Calculated properties

PBEsol on HSE06 geometries gives a Mg-on-Si substitution neighboring a P-on-Si substitution (Mg$_{\mathrm{Si}}$–P$_{\mathrm{Si}}$) in alpha-quartz SiO$_{2}$ (charge 0, spin 1/2, about C1 symmetry, nucleus: Si with 4 O at 1.60 to 1.65 Å, 1.65 Å from the atom with the most spin) (remark: HSE06, which gave the structure, may spread the hole too far; the isotropic part lacks core polarization) a ²⁹Si isotropic hyperfine coupling constant of 24.4 MHz and a ²⁹Si anisotropic HFCC A$_{aniso}$ (A∥ = A$_{iso}$ + 2A_aniso) of -0.72 MHz. r2SCAN+rVV10 gives a homoepitaxial Ru adatom at the A step of Ru(0001) (square microfacet, Cu in every third edge site) (remark: the slab's magnetism may be an artefact; the added element's arrangement is assumed) an adatom energy at the step bottom relative to the terrace of -1.076 eV. DD-PBE0 gives F-doped amorphous In-Ga-O (one F_O, In:Ga = 1:2) (O site, first shell in the undefected cell: 2 Ga at 1.89, 2.10 Å + 2 In at 2.21, 2.24 Å) (remark: a learned potential made the glass; not checked against measurements; one site in one model; includes a lasting rearrangement of the glass) a (+/−) level's depth below the conduction band minimum of -0.28 eV. rev-vdW-DF2 gives the splitting of surface-bound WO into adsorbed tungsten and oxygen atoms on Si-terminated tetragonal WSi$_{2}$(112) (remark: the saddle has no imaginary mode on a rigid slab; a much lower path may exist) a W–O distance in the transition state, breaking bond of 2.24 Å, a net atomic Bader charges summed over the adsorbate in the transition state of -1.31 e and a zero-point energy correction to the forward activation energy of -0.02 eV. r2SCAN on HSE06 geometries predicts that Cl on O's site next to a vacancy of Al in alpha-Al2O3 in R-3c (charge -1, spin 1/2, about C1 symmetry, nucleus: Cl with 3 Al at 2.18 to 2.37 Å, part of the defect, 2.63 Å from the atom with the most spin) has a C$_{Q}$(³⁵Cl) of 15.3 MHz and a Voronoi spin population of the atom of 0.073 electrons. r2SCAN meta-GGA gives vasilite (Pd$_{16}$S$_{7}$) (r²SCAN geometry) a ρ₀λ product (constant mean free path approximation) of 27.1 ×10⁻¹⁶ Ω m². r2SCAN meta-GGA predicts that a Ga atom (bonded to 4 O; 2.66 Å from the defect) at interstitial H (charge -1; as H on metal; nearest metals Zn at 1.7 Å, Zn at 1.9 Å, In at 2.2 Å, Ga at 2.7 Å and Ga at 3.1 Å) in amorphous InGaZnO$_{4}$ quenched at 3 K/ps (remark: not checked against measurements; a learned potential made the glass; usually not the lowest form at this charge; includes a lasting rearrangement of the glass; without the cell's charged background, about 0.2 eV higher per unit of positive charge; with the core hole its sign may differ) has an initial-state gallium 1s core-electron binding energy minus its mean value in the film without defects of 0.21 eV and an initial-state Ga 1s core-level binding energy shift relative to the same atom in the defect-free structure of -0.01 eV. TASK on r2SCAN geometries predicts that Ge (Fd-3m) substitutionally doped with 1.4×10²¹ cm⁻³ B (3.12 at.%) (non-SOC calculation, ordered array of neutral impurities, host at its undoped r2SCAN lattice constants, conduction band edge defined at L) (remark: the same calculation in HSE06 missed its lab check) has a blue shift of the absorption edge of 0.884 eV, a m*$_{h}$,opt of 0.303 mₑ and an unscreened free-carrier plasma energy of 2.50 eV. r2SCAN meta-GGA predicts that an In atom (bonded to 6 O; 3.83 Å from the defect) at an O vacancy (charge +2; the missing O was bonded to 3 In and 2 Zn; nearest metals Zn at 2.2 Å, In at 2.4 Å, In at 2.4 Å, Zn at 2.4 Å and In at 2.6 Å) in amorphous In-Zn oxide (In:Zn = 1:2) (remark: such values missed their lab check, which had only other elements; a learned potential made the glass) has a ¹¹⁵In nuclear quadrupole coupling constant (C_Q) of 66 MHz and a quadrupolar asymmetry parameter η$_{Q}$ of 0.26. CCSD(T)//ωB97X-D3(BJ) gives the dissociation of an isolated HfCl(NH$_{2}$)$_{2}$ molecule into Hf(NH$_{2}$)$_{2}$ and Cl⁻ upon capture of a free electron (remark: not checked against measurements; the spin-orbit correction may lower a closed shell slightly too much) a thermodynamic energy threshold E$_{thr}$ at 0 K of 1.54 eV. HSE06//r2SCAN+rVV10 gives the reaction OH(surface) + 1/2 Cl2(g) → Cl(surface) + 1/2 O2(g) + 1/2 H2(g) on Si0.5Ge0.5(100), with OH on each dimer's Si and H on its Ge, on alternate sides of the row, after replacing 2.4 OH per nm² by Cl (1.23 nm² cell) (remark: r2SCAN+rVV10 missed its lab check on metals; one random arrangement of the alloy) a ΔE$_{r}$ averaged over coverage from 0 to this value of 1.40 eV. DD-PBE0 on HSE06 geometries gives a F-on-O substitution neighboring a N-on-O substitution (F$_{\mathrm{O}}$–N$_{\mathrm{O}}$) in bixbyite In$_{2}$O$_{3}$ (charge +1, spin 1/2, about C1 symmetry, nucleus: F with 4 In at 2.28 to 2.37 Å, part of the defect, 2.72 Å from the atom with the most spin) a ¹⁹F isotropic hfc constant of 38.1 MHz, a ¹⁹F dipolar hyperfine coupling T (A∥ = A$_{iso}$ + 2T) of 23.9 MHz and a Voronoi spin population of the atom of 0.014 electrons. rev-vdW-DF2 gives Ni(CH3C(O)CC(CH3)O) adsorbed on Al/Ni-terminated NiAl(110) a d$_{max}$(Ni-C) within the adsorbate of 2.06 Å. RPBE predicts that Al$_{2}$Au in Fm-3m (C1 (fluorite) structure, fully relaxed tensile deformation in the [100] direction) (remark: past the first instability in r2SCAN) has a σ$_{true}$ at 17.5% tensile strain of 9.74 GPa, a σ$_{true}$ at 20% tensile strain of 11.0 GPa, a σ$_{true}$ at 22.5% tensile strain of 12.2 GPa, a σ$_{true}$ at 25% tensile strain of 13.1 GPa, a σ$_{true}$ at 27.5% tensile strain of 14.2 GPa and a σ$_{true}$ at 30% tensile strain of 15.1 GPa. DFT (PBEsol) predicts that orthorhombic Pca2₁ HfO$_{2}$ (pinned to the (001) surface mesh of the polar phase at +1% biaxial strain, own lowest-energy film orientation) (remark: not checked against measurements) has an energy above the polar Pca2_1 film of -4.5 meV per formula unit. ωB97X-D3(BJ) gives gaseous SbCl5 (name: antimony pentachloride) a shortest distance from the central antimony atom to a ligand chlorine atom of 2.283 Å, a longest center-to-ligand Sb–Cl distance of 2.326 Å, a minimum Cl-Sb-Cl angle of 90 ° and a widest angle at antimony between two Sb–Cl bonds of 180 °.